Calculated properties

Crystal  System  Theory  Remark  Result
w-ZnS:Cd with Cd at 50% of cation sites  cell and ions relaxed to zero stress, one Zn24Cd24S48 SQS cell, single ferroelectric domain  hybrid DFT (HSE06)  not checked against measurements  piezoelectric tensor element e33 0.29 C m⁻²; piezoelectric tensor element e31 -0.17 C m⁻²; piezoelectric tensor element e15 -0.14 C m⁻²; e31,f piezoelectric coefficient of a substrate-clamped film -0.29 C m⁻²
w-ZnS:Mg with Mg at 16.7% of cation sites  cell and ions relaxed to zero stress, one Zn40Mg8S48 SQS cell, single ferroelectric domain  hybrid DFT (HSE06)  not checked against measurements  piezoelectric tensor element e33 0.24 C m⁻²; piezoelectric tensor element e31 -0.16 C m⁻²; piezoelectric tensor element e15 -0.12 C m⁻²; e31,f piezoelectric coefficient of a substrate-clamped film -0.24 C m⁻²
Pca2₁ Hf0.5Zr0.5O2 with Ba on 3.12% and W on 3.12% of the cation sites  fully relaxed, one Hf15Zr15BaWO64 special quasirandom structure (SQS), single-domain, x_1 along the long axis and x_3 along P, with P referenced to fluorite  DFT (LDA)  not checked against measurements  piezoelectric tensor element e33 -1.87 C m⁻²; piezoelectric tensor element e31 -1.81 C m⁻²; piezoelectric tensor element e32 -1.57 C m⁻²; piezoelectric tensor element e15 -0.21 C m⁻²; piezoelectric tensor element e24 0.80 C m⁻²
Pca2₁ ZrO2 with Ge on 6.25% and Sn on 6.25% of the cation sites  fully relaxed, one Zr28Ge2Sn2O64 special quasirandom structure (SQS), single-domain, x_1 along the long axis and x_3 along P, with P referenced to fluorite  DFT (PBEsol)  not checked against measurements  piezoelectric tensor element e33 -2.35 C m⁻²; piezoelectric tensor element e31 -3.17 C m⁻²; piezoelectric tensor element e32 -2.53 C m⁻²; piezoelectric tensor element e15 -0.45 C m⁻²; piezoelectric tensor element e24 0.88 C m⁻²
Hf0.75Zr0.25O2:Gd (Pca2₁, 6.25% cation-site substitution, 1.56% of O sites vacant for charge balance)  fully relaxed, one Hf23Zr7Gd2O63 special quasirandom structure (SQS), single-domain, x_1 along the long axis and x_3 along P, with P referenced to fluorite  DFT (r2SCAN)  not checked against measurements  piezoelectric tensor element e33 -1.29 C m⁻²; piezoelectric tensor element e31 -1.60 C m⁻²; piezoelectric tensor element e32 -1.51 C m⁻²; piezoelectric tensor element e15 -0.25 C m⁻²; piezoelectric tensor element e24 0.62 C m⁻²
Al,H-codoped polar orthorhombic Hf0.5Zr0.5O2 (Pca2₁) with Al on 3.12% of cation sites and H on 1.56% of anion sites  fully relaxed, one Zr16Hf15AlO63H special quasirandom structure (SQS), single-domain, x_1 along the long axis and x_3 along P, with P referenced to fluorite  hybrid DFT (HSE06)  not checked against measurements  piezoelectric tensor element e33 -1.49 C m⁻²; piezoelectric tensor element e31 -1.96 C m⁻²; piezoelectric tensor element e32 -1.59 C m⁻²; piezoelectric tensor element e15 -0.34 C m⁻²; piezoelectric tensor element e24 0.60 C m⁻²
Pca2₁ ZrO2 with Ca on 3.12% and W on 3.12% of the cation sites  fully relaxed, one Zr30CaWO64 special quasirandom structure (SQS), single-domain, x_1 along the long axis and x_3 along P, with P referenced to fluorite  hybrid DFT (HSE06)  not checked against measurements  piezoelectric tensor element e33 -1.66 C m⁻²; piezoelectric tensor element e31 -2.77 C m⁻²; piezoelectric tensor element e32 -2.01 C m⁻²; piezoelectric tensor element e15 -0.42 C m⁻²; piezoelectric tensor element e24 0.62 C m⁻²
HfO2 (orthorhombic, Pca21, polar) with 3.12% of the anions replaced by N and 3.12% by H  zero external stress, Hf32O60N2H2 periodic cell, one domain, index 1 for the long axis and 3 for the polar axis, pointing along P relative to fluorite  DFT (PBEsol)  not checked against measurements  piezoelectric tensor element e33 -1.04 C m⁻²; piezoelectric tensor element e31 -1.38 C m⁻²; piezoelectric tensor element e32 -1.29 C m⁻²; piezoelectric tensor element e15 -0.22 C m⁻²; piezoelectric tensor element e24 0.60 C m⁻²
polar orthorhombic (Pca21) ZrO2 with Ba on 3.12% of the cation sites and W on 3.12% of the cation sites  stress-free, one quasi-random Zr30BaWO64 cell, single domain, axis 1 the long one and 3 along the polarization as counted from fluorite  r2SCAN+rVV10  not checked against measurements  piezoelectric tensor element e33 -2.11 C m⁻²; piezoelectric tensor element e31 -2.64 C m⁻²; piezoelectric tensor element e32 -1.99 C m⁻²; piezoelectric tensor element e15 -0.32 C m⁻²; piezoelectric tensor element e24 0.82 C m⁻²
Pca2₁ Hf0.5Zr0.5O2 with Al on 6.25% and Ta on 6.25% of the cation sites  ε_biax = 0%, (001) film, one Hf14Zr14Al2Ta2O64 SQS, monodomain, axes: 1 long, 3 along P (P = 0 in fluorite)  r2SCAN+rVV10  not checked against measurements  piezoelectric tensor element e33 -1.64 C m⁻²; piezoelectric tensor element e31 -2.33 C m⁻²; piezoelectric tensor element e32 -1.82 C m⁻²; piezoelectric tensor element e15 -0.39 C m⁻²; piezoelectric tensor element e24 0.72 C m⁻²
polar orthorhombic (Pca21) Hf0.5Zr0.5O2 with Zn on 6.25% of the cation sites and W on 6.25% of the cation sites  stress-free, one quasi-random Hf14Zr14Zn2W2O64 cell, single domain, axis 1 the long one and 3 along the polarization as counted from fluorite  DFT (LDA)  not checked against measurements  piezoelectric tensor element e33 -1.61 C m⁻²; piezoelectric tensor element e31 -1.65 C m⁻²; piezoelectric tensor element e32 -1.51 C m⁻²; piezoelectric tensor element e15 -0.20 C m⁻²; piezoelectric tensor element e24 0.73 C m⁻²
Pca2₁ ZrO2 with La on 3.12% and V on 3.12% of the cation sites  fully relaxed, one Zr30LaVO64 special quasirandom structure (SQS), single-domain, x_1 along the long axis and x_3 along P, with P referenced to fluorite  DFT (r2SCAN)  not checked against measurements  piezoelectric tensor element e33 -1.70 C m⁻²; piezoelectric tensor element e31 -2.49 C m⁻²; piezoelectric tensor element e32 -1.94 C m⁻²; piezoelectric tensor element e15 -0.47 C m⁻²; piezoelectric tensor element e24 0.77 C m⁻²
ZnO (wurtzite), Ge content 2.08% of cation sites, compensating cation vacancies 2.08% of cation sites  cell and ions relaxed to zero stress, one Zn46GeO48 SQS cell, single ferroelectric domain  DFT (LDA)  not checked against measurements  piezoelectric tensor element e33 1.29 C m⁻²; piezoelectric tensor element e31 -0.69 C m⁻²; piezoelectric tensor element e15 -0.52 C m⁻²; e31,f piezoelectric coefficient of a substrate-clamped film -1.34 C m⁻²
polar orthorhombic (Pca21) ZrO2 with V on 3.12% of the cation sites and N on 1.56% of the anion sites  stress-free, one quasi-random Zr31VO63N cell, single domain, axis 1 the long one and 3 along the polarization as counted from fluorite  DFT (LDA)  not checked against measurements; functionals disagree widely  piezoelectric tensor element e33 -2.40 C m⁻²
Pca2₁ HfO2 with Ca on 6.25% and Nb on 12.5% of the cation sites  fully relaxed, one Hf26Nb4Ca2O64 special quasirandom structure (SQS), single-domain, x_1 along the long axis and x_3 along P, with P referenced to fluorite  hybrid DFT (HSE06)  not checked against measurements; linear only in small strains  piezoelectric tensor element e33 -1.23 C m⁻²; piezoelectric tensor element e31 -2.42 C m⁻²; piezoelectric tensor element e32 -1.60 C m⁻²; piezoelectric tensor element e15 -0.29 C m⁻²; piezoelectric tensor element e24 0.81 C m⁻²
wurtzite-type Zn0.67Mg0.33O substituted with sodium on 8.33% of the cation sites and compensating oxygen vacancies on 4.17% of the oxygen sites  cell and ions relaxed to zero stress, one Zn28Mg16Na4O46 SQS cell, single ferroelectric domain  r2SCAN+rVV10  not checked against measurements  piezoelectric tensor element e33 1.50 C m⁻²; piezoelectric tensor element e31 -0.45 C m⁻²; piezoelectric tensor element e15 -0.49 C m⁻²; e31,f piezoelectric coefficient of a substrate-clamped film -1.31 C m⁻²